formula; space group; case; method; remark; result
Si(100)-(2×1), with one H on each dimer atom; -; band of the Si-H stretch of SiH bonded to three Si (5 modes per cell) at the reacting site before the step Si-H* + Ir(acac)3 → Si-Ir(acac)2* + Hacac, 1.2 nm² cell; GGA-PBEsol; -; mean internuclear distance r of the bonds taking part in the stretch 1.506 Å
Pt1 Se2(0001) surface; P-3m1; 1T polytype, 21.2 Å slab relaxed in a 1×1 surface cell, cleaved between atomic planes 2.70 Å apart, Se-terminated on both sides, Pt atom 1.31 Å below the topmost atom; r2SCAN+rVV10; -; "out-of-plane displacement Δz from the bulk site (positive outward) 0.01 Å; magnitude of the lateral shift from the unrelaxed bulk position 0.00 Å; Bader effective charge Q 0.16 e; closest Pt-Se contact 2.51 Å"
molybdenite (MoS2); P63/mmc; Re-N pair (Re_Mo–N_S), 2H polytype, at the measured lattice, charge 0, Cs symmetry, local vibrational mode: the highest of 4; HSE; -; harmonic frequency 598 1/cm
SiCl4* → SiCl3* + Cl* on a NiSi(111) slab (Ni/Si-terminated) with a preadsorbed Cp coverage of 1.9 nm⁻²; -; slab area 1.54 × 10⁻¹⁴ cm² per cell; RPBE//rev-vdW-DF2; "the saddle is mainly another motion than the bond's breaking; the clean surface's cell may differ in width"; change in apparent activation energy relative to the clean surface, both measured from the gas phase 0.02 eV
solid Zr(C5H9N2)4 (C5H9N2 has SMILES CC(=N)C=C(C)[NH-]); -; molecular crystal, sp. gr. P21/c, Z(primitive) = 8; PBE0-D4//rev-vdW-DF2; the same calculation in rev-vdW-DF2 missed its lab check on differences between like compounds; "electronic energy change on sublimation (no vibrational terms) 143.7 kJ/mol; ΔH_sub(298 K) estimated as ΔE_static − 2RT 138.7 kJ/mol; dispersion component (D4) of the static energy of sublimation 165.0 kJ/mol"
OC(O)CCO adsorbed on the Ir (100) facet; -; -; RPBE//rev-vdW-DF2; the same calculation in rev-vdW-DF2 missed its lab check; formation energy relative to H2O(g), CH4(g) and H2(g) 6.03 eV
clean Al(111) single-crystal surface; -; ordered monolayer of the phosphonic acid C4H11O3P (R-PO(OH)2 → RPO3* + H2, R = butyl), packing density 3.63 molecules/nm², 1 per supercell; optB88-vdW on rev-vdW-DF2 geometries; "this kind of calculation missed its lab check; such changes were mostly too negative; noisy by about 0.05 eV; a thicker slab binds a little more weakly"; WF shift vs. uncoated substrate -1.09 eV
MgO; Fm-3m; Li on Mg's site next to Ti on Mg's site, charge 0, spin 1/2, about Cs symmetry, nucleus: Mg with 6 O at 2.07 to 2.13 Å, 2.96 Å from the atom with the most spin, mean of 2 alike; HSE; -; "e²qQ/h for ²⁵Mg -1.29 MHz; EFG asymmetry parameter η 0.25; net unpaired spin inside the atomic Voronoi polyhedron 0.002 electrons"